Task: estimate the r2SCAN result for an O atom (bonded to 2 In and 2 Zn at 2.06 to 2.17 Å) in a-InGaZnO (In:Ga:Zn = 1:1:2) (quenched structure 2, no defects) (remark: such values missed their lab check; a learned potential made the glass; the sign means little, as η is near 1).
Answer: quadrupole coupling C_Q of ¹⁷O -2.88 MHz and field-gradient asymmetry η 0.98

Task: estimate the HSE06 on r2SCAN geometries result for an O atom (bonded to 2 In and 1 Zn at 2.00 to 2.09 Å) in amorphous InGaZnO4 of low density (4.75 g/cm³) (defect-free, quenched sample 6) (remark: such values missed their lab check; a learned potential made the glass).
Answer: quadrupole coupling C_Q of ¹⁷O 4.97 MHz

Task: estimate the r2SCAN result for an O atom (bonded to 2 In and 2 Zn; 2.59 Å from the defect) at interstitial H (charge -1; as a hydroxyl; nearest metals Zn at 2.3 Å, Zn at 2.5 Å, In at 2.8 Å, In at 2.8 Å and Zn at 2.9 Å) in a-InGaZnO (In:Ga:Zn = 3:1:2) (remark: such values missed their lab check; a learned potential made the glass; it may ionize in a larger cell; metals trap two of the electrons, and in HSE06 such forms are almost never as stable as charge +1).
Answer: quadrupole coupling C_Q of ¹⁷O 3.80 MHz and field-gradient asymmetry η 0.52

Q: What does LAK on r2SCAN geometries give for an O atom (bonded to 1 In, 1 Ga and 1 Zn; 3.72 Å from the defect) at an O vacancy (charge +2; the missing O was bonded to 1 In and 2 Ga; nearest metals In at 1.8 Å, Ga at 1.9 Å, Ga at 2.2 Å, Ga at 3.5 Å and Zn at 3.7 Å) in amorphous In-Ga-Zn oxide (In:Ga:Zn = 1:2:1) (remark: such values missed their lab check; a learned potential made the glass; includes a lasting rearrangement of the glass)?
A: The quadrupole coupling C_Q of ¹⁷O is 4.74 MHz.

Task: estimate the r2SCAN result for an O atom (bonded to 2 In and 2 Ga; 3.95 Å from the defect) at interstitial H (charge -1; as a hydroxyl; nearest metals Ga at 2.4 Å, Ga at 2.7 Å, In at 2.7 Å, Ga at 2.9 Å and Ga at 3.6 Å) in amorphous oxide of In and Ga in the atomic ratio 1:5 (remark: such values missed their lab check; a learned potential made the glass; metals trap two of the electrons, and in HSE06 such forms are almost never as stable as charge +1; includes a lasting rearrangement of the glass; the sign means little, as η is near 1).
Answer: quadrupole coupling C_Q of ¹⁷O -4.17 MHz and field-gradient asymmetry η 0.96

Q: What does LAK on r2SCAN geometries give for an O atom (bonded to 2 In and 1 Ga; 3.76 Å from the defect) at interstitial H (charge +1; as a hydroxyl; nearest metals Zn at 2.4 Å, Zn at 2.4 Å, In at 2.6 Å, Zn at 2.8 Å and Zn at 2.9 Å) in amorphous In-Ga-Zn oxide (In:Ga:Zn = 3:1:1) (remark: such values missed their lab check; a learned potential made the glass)?
A: The quadrupole coupling C_Q of ¹⁷O is -3.63 MHz.

Task: estimate the r2SCAN result for an O atom (bonded to 3 In and 1 Ga at 1.90 to 2.45 Å) in amorphous oxide of In and Ga in the atomic ratio 2:1 (quenched structure 2, no defects) (remark: such values missed their lab check; a learned potential made the glass).
Answer: quadrupole coupling C_Q of ¹⁷O 1.62 MHz and field-gradient asymmetry η 0.70

Task: estimate the LAK on r2SCAN geometries result for an O atom (bonded to 3 In and 1 Zn; 3.00 Å from the defect) at an O vacancy holding two H (charge 0; as two H on metals; the missing O was bonded to 3 In and 1 Zn; nearest metals Zn at 1.9 Å, In at 2.1 Å, In at 2.2 Å, In at 2.7 Å and Zn at 3.2 Å) in amorphous oxide of In and Zn in the atomic ratio 1:1 (remark: such values missed their lab check; a learned potential made the glass).
Answer: quadrupole coupling C_Q of ¹⁷O -2.61 MHz

Q: What does r2SCAN give for an O atom (bonded to 1 In and 2 Ga; 2.90 Å from the defect) at an O vacancy (charge 0; the missing O was bonded to 1 In and 2 Ga; nearest metals Ga at 1.4 Å, Ga at 1.6 Å, In at 2.6 Å, In at 3.8 Å and In at 3.9 Å) in amorphous oxide of In and Ga in the atomic ratio 1:1 (remark: such values missed their lab check; a learned potential made the glass)?
A: The quadrupole coupling C_Q of ¹⁷O is 4.73 MHz and the field-gradient asymmetry η is 0.55.

Task: estimate the LAK on r2SCAN geometries result for an O atom (bonded to 1 In, 1 Ga and 2 Zn at 1.93 to 2.26 Å) in amorphous In-Ga-Zn oxide (In:Ga:Zn = 1:3:2) (defect-free, quenched sample 2) (remark: such values missed their lab check; a learned potential made the glass).
Answer: quadrupole coupling C_Q of ¹⁷O -3.24 MHz

Q: What does LAK on r2SCAN geometries give for an O atom (bonded to 1 In and 2 Zn; 3.00 Å from the defect) at interstitial H (charge -1; as a hydroxyl; nearest metals Ga at 2.3 Å, Ga at 2.4 Å, Zn at 2.6 Å, Zn at 2.6 Å and Zn at 2.6 Å) in a-InGaZnO (In:Ga:Zn = 2:1:1) (remark: such values missed their lab check; a learned potential made the glass; it may ionize in a larger cell; metals trap two of the electrons, and in HSE06 such forms are almost never as stable as charge +1)?
A: The quadrupole coupling C_Q of ¹⁷O is 2.63 MHz.

Q: What does HSE06 on r2SCAN geometries give for an O atom (bonded to 1 Ga and 2 Zn; 3.13 Å from the defect) at interstitial H (charge -1; as H on metal; nearest metals Zn at 1.6 Å, Zn at 1.6 Å, Zn at 2.6 Å, Zn at 2.8 Å and Zn at 3.5 Å) in amorphous oxide of Ga and Zn in the atomic ratio 1:2 (remark: such values missed their lab check; a learned potential made the glass; usually not the lowest form at this charge; includes a lasting rearrangement of the glass)?
A: The quadrupole coupling C_Q of ¹⁷O is 5.02 MHz.